According to rev-vdW-DF2//r2SCAN+rVV10, the reaction GeH4(g) → GeH3* + H* (dissociative adsorption; GeH3 goes to the Ge atom and H to the Sn atom) at the two atoms of one dimer (bare Ge and bare Sn) on otherwise H-covered Ge(001)-2×1 (2.56 nm² cell) (remark: not checked against measurements; other bonds change too; the product isn't quite the equation's) has a reaction energy relative to the separated reactants of 0.13 eV.

At the DD-RSH-CAM level, S on O's site in Pb2ZrTiO6 in R3m (on the 9b site with 1 Ti + 1 Zr neighbours at a mean 2.05 Å) shows a d_min(S–O), q = +6 of 1.49 Å, a sulfur displacement from the lattice site in the +6 charge state of 2.11 Å, a d_min(S–Ti), q = 0 of 2.32 Å and a sulfur displacement from the lattice site in the 0 charge state of 0.19 Å.

At the LC-ωPBE-D3(BJ)/SMD//B3LYP-D4 level, the aqueous cleavage of the Si-O bond of SiF2-O in the ring SiF2O(SiH2O)4 (a cluster model of SiO2) by F⁻ (3 further explicit waters, etchant at 1 mol/L, associative path) (remark: this method missed its lab check) shows an effective activation Gibbs energy at 25 °C (maximum rise above the lowest preceding minimum, reactants included) of 42.0 kJ/mol and a log10(k_Eyring/s⁻¹) per bond at 25 °C with 1 mol/L etchant of 5.4.

At the r2SCAN+rVV10 level, antipolar orthorhombic Pbca Hf₀.₅Zr₀.₅O₂ with a cerium cation fraction of 6.25% (stress-free, one quasi-random Hf15Zr15Ce2O64 cell) shows a crystal volume per cation-sublattice site of 33.75 Å³.

At the CCSD(T)//ωB97X-D3(BJ) level, gaseous AlH(NH2) (name: amidohydridoaluminium) (remark: not checked against measurements) shows an IP_vert of 7.72 eV, an adiabatic ionization energy of 6.86 eV, a vertical electron affinity (VEA) of 0.68 eV, an adiabatic electron affinity (EA_a) of 1.00 eV and a VDE (anion) of 1.26 eV.

At the LAK on r2SCAN geometries level, an O atom (bonded to 3 In; 2.78 Å from the defect) at an O vacancy (charge +2; the missing O was bonded to 4 In; nearest metals In at 2.1 Å, In at 2.3 Å, In at 2.7 Å, In at 2.9 Å and In at 3.2 Å) in a-In–Ga–Zn–O with cation ratio In:Ga:Zn = 10:1:1 (remark: such values missed their lab check; a learned potential made the glass) shows a ¹⁷O C_Q of 5.20 MHz.

At the r2SCAN ΔSCF on r2SCAN+rVV10 geometries level, an F atom (bonded to Mo, and to In of the surface; one of 2 alike) of intact adsorbed MoF6 on am-InGaZnO₄ with a surface OH concentration of 6.9 per nm² (coverage 0.86 per nm²) (remark: not checked against measurements; one small patch, and a learned potential made the glass; the surface is metastable, as it has a lower form; at best metastable, as a reacted form is lower; a bond of the surface opens) shows a chemical shift ΔE_b of the fluorine 1s binding energy relative to fluorine bonded to molybdenum in MoF₆ vapour of -3.74 eV, an initial-state F 1s chemical shift referenced to Mo-bonded F in the free MoF₆ molecule of -2.63 eV and a final-state contribution to the F 1s core-level shift relative to F bonded to Mo in gas-phase MoF₆ of -1.11 eV.

According to rev-vdW-DF2//r2SCAN+rVV10, Si(nPr)Cl3 adsorbed on α-cristobalite SiO2(101) with 2.4 OSiMe3 and 2.4 OH per nm² (coverage 0.61 per nm², intact) (remark: not checked against measurements; one of several forms of this termination) has an E_slab+ads − E_slab − E_ads,free of -0.51 eV.

According to r2SCAN+rVV10, an adatom of Mo on free-standing monolayer 2H-MoSe2 (remark: the same atoms are lower as another defect; such values missed their lab check) has a (1-/2-) double acceptor level above the valence band of 1.93 eV, a (1-/2-) double acceptor level below the conduction band of -0.36 eV and a vacuum-referenced (-1/-2) charge transition level of -3.65 eV.

According to r2SCAN+rVV10, free-standing phosphorene monolayer with S at one P site has a stable charge state at midgap Fermi level of 0.00 e.

At the DFT-PBEsol level, an adsorbed nickel cluster of 6 atoms on single-layer WSe₂ (lowest form found, unreacted with the surface) (remark: the same calculation in r2SCAN+rVV10 missed its lab check; rests on an intact structure that is metastable against reacting with the surface) shows a reaction energy for cluster(N) → cluster(N−1) + isolated adatom, all adsorbed of 0.42 eV, an energy cost of dividing into two surface-bound clusters with 4 and 2 atoms of 0.65 eV and an energy cost of dividing into two surface-bound clusters with 3 and 3 atoms of 0.46 eV.

According to ωB97X-D3(BJ), gaseous RhCl⁻ (doublet, anion of: rhodium monochloride) has a charge on the Rh atom from Hirshfeld population analysis (HPA) of -0.46 e, a charge on the Cl atom from Hirshfeld population analysis (HPA) of -0.54 e, an integrated spin density on the Rh atom (Hirshfeld partitioning) of 0.97 and an integrated spin density on the Cl atom (Hirshfeld partitioning) of 0.03.